## Sn-doped polar orthorhombic (Pca2_1) ZrO$_{2}$ with Sn on 6.25% of the cation sites and uncompensated vacancies on 3.12% of the O sites, stress-free, one Zr$_{30}$Sn$_{2}$O$_{62}$ SQS, homogeneous ferroelectric reversal, oxygen shifting across the cation planes via the Pbcm phase
r²SCAN+rVV10 results
anion switching displacement relative to the cations (mean): 0.685 Å
mean effective charge of an anion over its switching displacement: -2.10 e

## vacancy-compensated Er-doped Pca2₁ Hf$_{0.5}$Zr$_{0.5}$O$_{2}$, Er on 6.25% of cation sites and vacancies on 1.56% of O sites, zero stress, single Hf$_{15}$Zr$_{15}$Er$_{2}$O$_{63}$ SQS, homogeneous polarization switching via the tetragonal phase
r²SCAN+rVV10 results
anion switching displacement relative to the cations (mean): 0.536 Å
mean effective charge of an anion over its switching displacement: -1.96 e

## polar orthorhombic (Pca21) ZrO2 with Si on 6.25% of the cation sites, (111) film at 0% biaxial strain, one quasi-random Zr30Si2O64 cell, uniform polarization reversal with oxygen crossing the cation planes, through Pbcm
r²SCAN+rVV10 results
anion switching displacement relative to the cations (mean): 0.829 Å
mean effective charge of an anion over its switching displacement: -2.02 e

## wurtzite-structure GaN containing 16.7 at.% calcium and 16.7 at.% zirconium relative to total cations, cell relaxed to zero stress, single Ga$_{32}$Ca$_{8}$Zr$_{8}$N$_{48}$ SQS, all units switched together via the layered hexagonal phase
r²SCAN+rVV10 results
anion switching displacement relative to the cations (mean): 1.198 Å
mean effective charge of an anion over its switching displacement: -3.04 e

## vacancy-compensated Ba-doped Pca2₁ ZrO$_{2}$, Ba on 3.12% of cation sites and vacancies on 1.56% of O sites, all stresses relaxed to zero, one SQS model Zr$_{31}$BaO$_{63}$, homogeneous (not domain-wall) switching with polar and spacer layers swapped
r²SCAN+rVV10 results
anion switching displacement relative to the cations (mean): 0.532 Å
mean effective charge of an anion over its switching displacement: -1.97 e

## wurtzite-structure AlN containing 25 at.% magnesium and 25 at.% silicon relative to total cations, cell relaxed to zero stress, single Al$_{24}$Mg$_{12}$Si$_{12}$N$_{48}$ SQS, all units switched together via the layered hexagonal phase
r²SCAN+rVV10 results
anion switching displacement relative to the cations (mean): 1.171 Å
mean effective charge of an anion over its switching displacement: -2.99 e

## vacancy-compensated Sc-doped Pca2₁ HfO$_{2}$, Sc on 6.25% of cation sites and vacancies on 1.56% of O sites, film orientation (001), biaxial strain -3%, one Hf$_{30}$Sc$_{2}$O$_{63}$ SQS, switching path: uniform, polar ↔ spacer layer swap
r²SCAN+rVV10 results
anion switching displacement relative to the cations (mean): 0.577 Å
mean effective charge of an anion over its switching displacement: -2.05 e

## vacancy-compensated Ni-doped Pca2₁ HfO$_{2}$, Ni on 9.38% of cation sites and vacancies on 4.69% of O sites, stress-free, one Hf$_{29}$Ni$_{3}$O$_{61}$ SQS, homogeneous ferroelectric reversal, oxygen shifting across the cation planes via the Pbcm phase
r²SCAN+rVV10 results
anion switching displacement relative to the cations (mean): 0.763 Å
mean effective charge of an anion over its switching displacement: -2.01 e

## wz-ZnO with 6.25% of the O sites vacant and no compensating defects, stress-free Zn$_{48}$O$_{45}$ supercell, coherent polarization reversal via the layered hexagonal structure
r²SCAN+rVV10 results
anion switching displacement relative to the cations (mean): 1.231 Å
mean effective charge of an anion over its switching displacement: -2.13 e

## polar o-HfO$_{2}$ co-doped on the cation sublattice with Lu (6.25%) and Ta (6.25%), stress-free, one Hf$_{28}$Lu$_{2}$Ta$_{2}$O$_{64}$ SQS, homogeneous ferroelectric reversal, oxygen shifting across the cation planes via the Pbcm phase
r²SCAN+rVV10 results
anion switching displacement relative to the cations (mean): 0.691 Å
mean effective charge of an anion over its switching displacement: -2.04 e

## polar orthorhombic (Pca21) HfO2, (001) film at -2% biaxial strain, uniform polarization reversal with oxygen crossing the cation planes, through Pbcm
r²SCAN+rVV10 results
anion switching displacement relative to the cations (mean): 0.676 Å
mean effective charge of an anion over its switching displacement: -1.98 e

## polar orthorhombic (Pca21) Hf0.5Zr0.5O2 with Ga on 6.25% of the cation sites and compensating vacancies on 1.56% of the O sites, (111) film at +1% biaxial strain, one quasi-random Hf15Zr15Ga2O63 cell, uniform polarization reversal with oxygen crossing the cation planes, through Pbcm
r²SCAN+rVV10 results
anion switching displacement relative to the cations (mean): 0.767 Å
mean effective charge of an anion over its switching displacement: -2.02 e

## polar orthorhombic (Pca21) ZrO2 with Ce on 25% of the cation sites, stress-free, one quasi-random Zr24Ce8O64 cell, uniform polarization reversal through the tetragonal structure
r²SCAN+rVV10 results
remark: the polar phase is strongly distorted
anion switching displacement relative to the cations (mean): 0.410 Å
mean effective charge of an anion over its switching displacement: -1.96 e

## wurtzite GaN with Zn on 8.33% of the cation sites and Nb on 4.17% of the cation sites, stress-free, one quasi-random Ga42Zn4Nb2N48 cell, uniform polarization reversal through the layered hexagonal structure
r²SCAN+rVV10 results
anion switching displacement relative to the cations (mean): 1.277 Å
mean effective charge of an anion over its switching displacement: -2.96 e

## tin-doped HfO$_{2}$ in the polar Pca2_1 phase, Sn on 12.5% of cation sites, all stresses relaxed to zero, one SQS model Hf$_{28}$Sn$_{4}$O$_{64}$, homogeneous (not domain-wall) switching with polar and spacer layers swapped
r²SCAN+rVV10 results
anion switching displacement relative to the cations (mean): 0.544 Å
mean effective charge of an anion over its switching displacement: -1.92 e

## wurtzite Ga$_{0.75}$Sc$_{0.25}$N containing 4.17 at.% lanthanum relative to total cations, cell relaxed to zero stress, single Ga$_{34}$Sc$_{12}$La$_{2}$N$_{48}$ SQS, all units switched together via the layered hexagonal phase
r²SCAN+rVV10 results
anion switching displacement relative to the cations (mean): 1.206 Å
mean effective charge of an anion over its switching displacement: -3.00 e

## wurtzite AlN containing 25 at.% indium relative to total cations, cell relaxed to zero stress, single Al$_{36}$In$_{12}$N$_{48}$ SQS, all units switched together via the layered hexagonal phase
r²SCAN+rVV10 results
anion switching displacement relative to the cations (mean): 1.233 Å
mean effective charge of an anion over its switching displacement: -2.97 e

## wurtzite-structure AlN containing 8.33 at.% zinc and 8.33 at.% silicon relative to total cations, Al$_{40}$Zn$_{4}$Si$_{4}$N$_{48}$ SQS (one configuration), (0001) film strained biaxially by +1%, homogeneous +P to -P or reverse switching through the layered hexagonal structure
r²SCAN+rVV10 results
anion switching displacement relative to the cations (mean): 1.156 Å
mean effective charge of an anion over its switching displacement: -3.00 e

## silicon-doped HfO$_{2}$ in the polar Pca2_1 phase, Si on 6.25% of cation sites, (001) film, -2% biaxial strain, Hf$_{30}$Si$_{2}$O$_{64}$ SQS cell, homogeneous polarization switching via Pbcm with O crossing the cation planes
r²SCAN+rVV10 results
anion switching displacement relative to the cations (mean): 0.763 Å
mean effective charge of an anion over its switching displacement: -2.01 e

## polar orthorhombic (Pca21) HfO2 with Bi on 12.5% of the cation sites and compensating vacancies on 3.12% of the O sites, stress-free, one quasi-random Hf28Bi4O62 cell, uniform polarization reversal with the polar and spacer layers swapping roles
r²SCAN+rVV10 results
anion switching displacement relative to the cations (mean): 0.484 Å
mean effective charge of an anion over its switching displacement: -1.90 e

## polar o-HfO$_{2}$ co-doped on the cation sublattice with Ga (12.5%) and Nb (12.5%), all stresses relaxed to zero, one SQS model Hf$_{24}$Ga$_{4}$Nb$_{4}$O$_{64}$, homogeneous (not domain-wall) switching with polar and spacer layers swapped
r²SCAN+rVV10 results
anion switching displacement relative to the cations (mean): 0.460 Å
mean effective charge of an anion over its switching displacement: -1.94 e

## polar orthorhombic (Pca21) HfO2 with In on 12.5% of the cation sites and compensating vacancies on 3.12% of the O sites, stress-free, one quasi-random Hf28In4O62 cell, uniform polarization reversal with the polar and spacer layers swapping roles
r²SCAN+rVV10 results
anion switching displacement relative to the cations (mean): 0.498 Å
mean effective charge of an anion over its switching displacement: -1.94 e

## cerium-doped ZrO$_{2}$ in the polar Pca2_1 phase, Ce on 6.25% of cation sites, film orientation (111), biaxial strain 0%, one Zr$_{30}$Ce$_{2}$O$_{64}$ SQS, switching path: uniform, polar ↔ spacer layer swap
r²SCAN+rVV10 results
anion switching displacement relative to the cations (mean): 0.555 Å
mean effective charge of an anion over its switching displacement: -1.96 e

## polar orthorhombic (Pca21) ZrO2 with Lu on 6.25% of the cation sites and Nb on 6.25% of the cation sites, stress-free, one quasi-random Zr28Lu2Nb2O64 cell, uniform polarization reversal through the tetragonal structure
r²SCAN+rVV10 results
anion switching displacement relative to the cations (mean): 0.575 Å
mean effective charge of an anion over its switching displacement: -1.98 e